formula & system & theory & remark & E$_{onset}$(with defect) − E$_{onset}$(without defect) for the same atom's O K-edge absorption [eV] & O K-edge XAS spectral centroid relative to that of the same atom in the absence of the defect [eV] \\
\hline
low-density a-InGaZnO$_4$ (ρ = 5.24 g/cm³) & O atom (neighbours Ga at 2.00 Å (which has 5 O), Zn at 2.03 Å (5 O), Zn at 2.08 Å (4 O), In at 2.10 Å (4 O); 2.91 Å from the defect) at an O vacancy (charge +2; the missing O was bonded to 1 In, 1 Ga and 1 Zn; nearest metals In at 2.6 Å, Zn at 2.9 Å and Zn at 3.4 Å) & r2SCAN with half a core hole & such values missed their lab check; a learned potential made the glass; includes a lasting rearrangement of the glass & -1.22 & -0.43 \\